First-principles data

GaO3Sc in R-3
functional: r²SCAN
theoretical density: 5.08 g/cm3
formation energy ΔEcp relative to the most competing phases: 56 meV per atom
cohesive energy: 5.99 eV atom⁻¹

AgBi3O6 in P2/m
functional: HSEsol
calculated min. direct gap: 1.70 eV
calculated band-gap energy (incl. SOC): 1.50 eV
theoretical density: 9.30 g/cm3
formation energy ΔEcp relative to the most competing phases: 75 meV per atom

Ag2GeHgS2Se2 in C2
functional: HSE
average volume per atom: 24.9 Å^3/atom

Cu2HgS3SnTe in Cm
functional: HSE
calculated bandgap energy: 0.54 eV

Fe8MnO16Zn3 in P-4m2
functional: r²SCAN+U, with HSE06's ε∞
maximum thickness-mode coupling k_t² for longitudinal bulk acoustic waves: 0.0 %
maximum piezoelectric voltage constant g33: 4.2 mV m/N
(e31,f²/ε)_max: 0.1 GPa
maximum thickness-shear electromechanical coupling coefficient k²: 0.1 %

InAlSb2 in P-4m2
functional: DD-r²SCANH with spin-orbit coupling
excess of the smallest direct bandgap over the fundamental bandgap at the DD-r2SCANH level: 0.00 eV

AgCu2NbSe4 in P-42m
functional: HSE
E_form: -0.63 eV atom⁻¹

Ga3La2Zn5 in Ibam
functional: r²SCAN
λ × mean-squared phonon energy: 79.8 meV²
logarithmic moment ω_log of the Eliashberg spectral function at the r2SCAN level: 12.3 meV